First-principles data

Task: estimate the hybrid DFT (HSE06) result for interstitial C near the interface of SiO2 on the polar faces of 4H-SiC (0.7 Å into the 4H-SiC from interface 2, the C face, (000-1), of 4H-SiC against SiO2, bonded to 1 C + 3 Si at charge +2, bonded to 1 C + 1 H + 2 Si at charge -2) (remark: one site in one model; the defect moves or rebonds away from this site; its depth differs with its charge).
Answer: net magnetic moment (spin only) in charge state -1 1 μB, d$_{min}$ of the C atom (bond to H, q = -1) 1.076 Å, IAO charge on the carbon atom (q = -1) -0.52 e and largest atomic Hirshfeld spin population, on C, charge state -1 0.52 μB

Task: estimate the DFT (PBEsol) result for wurtzite-structure GaN ((0001) film at -2% biaxial strain) (remark: not checked against measurements).
Answer: thickness coupling coefficient kt² 0.7 %

Q: What does CCSD(T)//PBE0-D3(BJ) give for the gas-phase reaction ZnMe2(SMe2) → ZnMe2 + Me2S (remark: not checked against measurements)?
A: The bond dissociation enthalpy at 298 K is 24.3 kJ mol⁻¹.

Task: estimate the r2SCAN+rVV10 result for the reaction TaCl5 → TaCl4* + Cl* (dissociative adsorption) on bare Ir(111) (1.02 nm² cell).
Answer: Bader charge of the reacting Ir atom at the transition state 0.13 e, Bader charge of the reacting Ta atom at the transition state 2.19 e and Bader charge of the reacting Cl atom at the transition state -0.45 e

Task: estimate the RPBE//r2SCAN+rVV10 result for the etch reaction CuCl2(s) + CH4(g) → CuCl(CH3)(g) + HCl(g) of CuCl$_{2}$ bulk phase in C2/m (remark: only r2SCAN+rVV10 has a lab check's verdict).
Answer: net reaction energy per atom removed 1.95 eV

Q: What does DFT (r2SCAN) give for a W dopant on a Ta site in ditantalum carbide (Ta$_{2}$C) in P-3m1 (remark: not checked against measurements)?
A: The W impurity formation energy, referenced to bulk W and bulk Ta is 1.00 eV.

Q: What does r2SCAN+rVV10 give for a free-standing (011) film of 4 cation layers cut from polar orthorhombic (Pca21) ZrO2 (polar axis c, with 1 × (OH⁻ added on the positive face and H⁺ added on the negative face) per 38 Å² cell) (remark: not checked against measurements; sensitive to the arrangement of H)?
A: The vacuum level on the side the polarization points toward minus that on the opposite side is 1.04 eV.

Q: What does LAK on r2SCAN geometries give for an O atom (bonded to 2 In, 1 Ga and 1 Zn; 3.94 Å from the defect) at interstitial H (charge +1; as a hydroxyl; nearest metals Zn at 2.4 Å, In at 2.5 Å, In at 2.8 Å, Ga at 2.9 Å and Zn at 2.9 Å) in amorphous In-Ga-Zn oxide (In:Ga:Zn = 1:3:2) (remark: such values missed their lab check; a learned potential made the glass)?
A: The ¹⁷O C_Q is -3.05 MHz.

Q: What does B2GP-PLYP-D3(BJ)//ωB97X-D3(BJ) give for the gas-phase ion-pair formation e⁻ + InMe(NEtMe) → InMe⁻ + NEtMe⁺ (rearranged) + e⁻ (remark: not checked against measurements)?
A: The thermochemical threshold at 0 K is 6.14 eV.

Task: estimate the r2SCAN+rVV10 result for an inhibitor layer of aniline (bound by aniline → C6H6N* + H*, opening a bond of the surface) on Si$_{0.5}$Ge$_{0.5}$(100)(2×1) at 1 ML H coverage (one H on each dimer atom) (1.22 nm² cell, 0.8 molecules per nm²) (remark: this layer may not form).
Answer: highest occupied level of the slab relative to vacuum -5.00 eV and LUMO energy of the slab relative to the vacuum level -3.29 eV

Task: estimate the DD-PBE0 on HSE06 geometries result for a Fe dopant on a Si site in disilicon dinitride oxide (Si$_{2}$N$_{2}$O) in Cmc2$_{1}$ (charge 0, spin 2, about C1 symmetry, nucleus: Fe with 1 O at 1.77 Å and 3 N at 1.81 to 1.88 Å, part of the defect and with the most spin).
Answer: atomic spin population (Voronoi partitioning) 3.695 electrons

Q: What does PBEsol on rescaled r2SCAN geometries give for an isolated [100] nanowire with a diameter of 0.46 nm, made of dimolybdenum nitride (Mo$_{2}$N) in I4$_{1}$/amd (6 atoms per repeat, as Mo4N2) (remark: not checked against measurements; run without spin, though it may be magnetic)?
A: The per-atom excess energy E$_{exc}$ vs. bulk (0 K) is 1.639 eV per atom and the surface excess energy based on nominal area at 0 K is 2.58 J/m2.

Task: estimate the CCSD(T)//ωB97X-D3(BJ) result for the gas-phase dissociation Se(NEtMe)(OH) → Se(OH) + NEtMe (remark: not checked against measurements).
Answer: BDE at 0 K 2.31 eV

Q: What does r2SCAN on HSE06 geometries give for interstitial N in wurtzite AlN in P63mc (charge -2, spin 1/2, about Cs symmetry, nucleus: N with 4 Al at 1.82 to 1.97 Å, 2.46 Å from the atom with the most spin) (remark: this charge is never the stable one)?
A: The quadrupolar coupling constant C$_{Q}$ for nitrogen-14 is -0.70 MHz and the atomic spin population (Voronoi partitioning) is 0.062 electrons.

Task: estimate the DFT (PBEsol) result for the band of the Si-H stretch of SiH bonded to Cl and two Si (one mode per cell) at the reacting site before the step Cl* + H* → HCl(g) (with both atoms from the first of two neighbouring top atoms that aren't dimerised (SiH-Cl and SiH-H); each site atom also has an outer H) on otherwise H-covered Si(001)-2×1 (2.4 nm² cell) (remark: not checked against measurements).
Answer: integrated IR absorption intensity per cell, polarised along the surface normal 0.1 km/mol

Task: estimate the rev-vdW-DF2 on r2SCAN+rVV10 geometries result for one NH3 molecule in H-containing amorphous SiOCN (11 at.% H, simulated as Si$_{40}$O$_{40}$N$_{18}$C$_{10}$H$_{14}$) (at one cell's bottleneck, in a ring of 8 Si, 2 C, 1 N and 5 O atoms, centred 2.22 Å from the nearest atom of the undisturbed glass, closest contact H to N 1.91 Å) (remark: not checked against measurements; the glass is a bond-switching model).
Answer: E$_{TS}$ − E$_{gas}$ for permeation (TS: highest point of the easiest path through the glass, gas: free-gas reference state) 0.53 eV and migration barrier from the lowest-energy site to the highest saddle point on the most favorable path through the glass 1.32 eV

Q: What does rev-vdW-DF2 give for a vacancy of W in free-standing monolayer WS2 (2H) under 2% biaxial compression (remark: such values missed their lab check)?
A: The double acceptor level (−1/−2) above E$_{v}$ is 2.10 eV, the double acceptor level (−1/−2) below E$_{c}$ is -0.23 eV and the absolute (-1/-2) transition level (vacuum level = 0) is -3.74 eV.

Q: What does transition-state theory on rev-vdW-DF2//r2SCAN+rVV10 give for the reaction O-MoF5* + H2O → O-MoF4(OH)* + HF (co-reactant's ligand exchange; following O-H* + MoF6 → O-MoF5* + HF; the grafted Mo is bonded to one O of the surface) on α-Al$_{2}$O$_{3}$(0001), hydroxylated, 15.3 bridging OH groups/nm² (1.37 nm² cell) (remark: r2SCAN+rVV10 missed its lab check on barriers; the saddle may be that of another motion)?
A: The log10 of the surface reaction rate constant in s⁻¹, starting from the adsorbed state, at 300 °C is 3.3 and the log10 of the surface reaction rate constant in s⁻¹, starting from the adsorbed state, at 400 °C is 4.3.

Task: estimate the HSE06-D3(BJ)//r2SCAN+rVV10 result for the reaction O-H* + Hf(NMe2)4 → O-Hf(NMe2)3* + HNMe2 (Hf(NMe2)4 = tetrakis(dimethylamido)hafnium) at a full inhibitor layer of bis(dimethylamino)dimethylsilane (bound by SiMe2(NMe2)2 + H* → SiC4H12N* + C2H7N; 2.1 per nm²), less one molecule per cell, on amorphous SiO$_{2}$ surface with an OH density of 4.1 nm⁻² (1.45 nm² cell) (remark: not checked against measurements; from a constrained structure, not a true saddle; one patch of a glass that a learned potential made; the reference layer relaxed to a lower form; the slab has a lower form).
Answer: apparent activation energy relative to the separated reactants -0.67 eV and activation energy from the adsorbed state 0.24 eV

Q: What does rev-vdW-DF2 give for RhCp(CO) adsorbed on Rh(211) (remark: some starts fell apart, so it may be short-lived)?
A: The q$_{Bader}$(ads) is -0.21 e, the change in work function due to adsorption of one adsorbate per 1.07 nm² is -0.52 eV and the upper end of the adsorbate's harmonic vibrational spectrum is 3115 cm^-1.

Task: estimate the ωB97M-V//ωB97X-D3(BJ) result for the gas-phase dissociation GaCl2(OCH2CF3)⁺ → GaCl2 + OCH2CF3⁺ (rearranged) (remark: not checked against measurements).
Answer: 0 K dissociation energy 1.23 eV

Task: estimate the ωB97M-V without VV10//ωB97X-D3(BJ) result for gaseous RhCp(thf) (name: (cyclopentadienyl)(tetrahydrofuran)rhodium) (remark: not checked against measurements).
Answer: α$_{iso}$ (static, electronic) 20.5 Å^3

Q: What does LDA on r2SCAN+rVV10 geometries give for a slab model of the monoclinic HfO$_{2}$ (010) surface (P21/c, free-standing, 6 cation layers) (with 2 × (O replaced by NH) on each face per 26 Å² cell) (remark: not checked against measurements; sensitive to the arrangement of H)?
A: The absolute vacuum-level difference between the two surfaces is 0.00 eV.

Q: What does LDA + Landauer transport give for the bcc tungsten (110) junction with an approximately 7 Å thick melt-quenched WO$_{2}$ film at the interface (the lowest in energy of 3 small samples, listed from the bottom up, close-packed rows parallel) (remark: the same calculation in r2SCAN missed its lab check on sharp joins of pure metals; a learned potential made the glass; the film has reacted with the leads; its magnetic state is unsure)?
A: The AR is 6.88 fΩ m², the average reflection probability R is 86.4 % and the conductance per area from the Landauer formula is 0.1256 ×10¹⁵ S/m².

Q: What does RPBE//rev-vdW-DF2 give for Ru(CH$_{2}$CHCH$_{2}$)(ads) → Ru(CH$_{2}$CCH$_{2}$)(ads) + H(ads) on the Ru(0001) surface (remark: this method puts whole depositions too far uphill)?
A: The Δ$_{r}$E for separately adsorbed species is 0.49 eV.

Q: What does hybrid DFT (HSE06) give for wurtzite-type AlN with dysprosium substituted on 25% of the cation sites (stress-free, one quasi-random Al36Dy12N48 cell, single domain) (remark: not checked against measurements)?
A: The piezoelectric tensor component e$_{33}$ is 1.83 C/m², the piezoelectric tensor component e$_{31}$ is -0.73 C/m², the piezoelectric tensor component e$_{15}$ is -0.39 C/m² and the effective piezoelectric stress coefficient e$_{31}$,f of a clamped film is -1.54 C/m².

Task: estimate the transition-state theory on optB88-vdW//r2SCAN+rVV10 result for MoCl5 adsorbed on a full inhibitor layer of butyltrihydroxysilane (bound by Si(nBu)(OH)3 → SiC4H11O3* + ½ H2; 5.4 per nm²) on bare W(110) (1.48 nm² cell, gas at 10 Pa) (remark: not checked against measurements; each molecule is taken to wait as the bound ion; the adsorbed precursor is ionized, so this holds only at about one per cell; with estimated vibrations).
Answer: log10 θ$_{eq}$ of the intact molecule at 400 °C, neglecting reactions -0.4

Q: What does DFT (r2SCAN) give for cleavage through a sheet of Cd on Cu sites in the (111) plane of Cu in Fm-3m (4.52 Cd per nm² or 1 per 4 primitive cells of the plane, neutral cell, cut between atomic planes 2.06 Å apart) (remark: this method missed its lab check)?
A: The change in relaxed work of separation per Cd atom (bulk-to-surface segregation energy, negative if embrittling) is -1.09 eV and the relative shift of the relaxed separation work from the pure-crystal value is -25.2 %.

Q: What does r2SCAN ΔSCF on r2SCAN+rVV10 geometries give for a C atom (bonded to H and 2 O, and to Ni of the surface) of intact adsorbed HCOOH on bare NiAl(110) (coverage 1.08 per nm²) (remark: not checked against measurements)?
A: The work-function-corrected C 1s binding-energy shift (φ of the adsorbate-free surface added) relative to C coordinated by H and 2 O in the free HCOOH molecule is -4.77 eV, the initial-state part of the C 1s shift (relative to C bonded to H and 2 O in gaseous HCOOH, after adding the adsorbate-free surface's work function) is -0.33 eV and the final-state (screening) part of the C 1s shift (relative to C bonded to H and 2 O in gaseous HCOOH, after adding the adsorbate-free surface's work function) is -4.44 eV.

Task: estimate the r2SCAN+rVV10 result for the reaction N-H* + SiMe(NMe2)3 → N-SiMe(NMe2)2* + HNMe2 (first ligand exchange) on β-Si$_{3}$N$_{4}$(0001) with 6.0 surface NH$_{2}$ and 6.0 surface NH species per square nanometre (1.50 nm² cell).
Answer: Si–N distance for the bond formed in the reaction, in the product 1.72 Å

Q: What does ωB97M(2)//PBE0-D3(BJ) give for the gas-phase reaction SiCl2(CH3)2 → SiCl(CH2)(CH3) + HCl (remark: the same calculation in ωB97M-V missed its lab check on main-group barriers; the saddle lies below the separated products)?
A: The activation enthalpy of an individual reaction step at 298 K is 329.3 kJ mol⁻¹.

Q: What does DD-PBE0 give for a-In-Ga-Zn-O (In:Ga:Zn = 3:1:1) containing an F_i defect (Fermi level at the conduction band minimum, against ½F2) (remark: a learned potential made the glass; not checked against measurements)?
A: The std. dev. of formation energy over sites, q = -1 is 0.25 eV.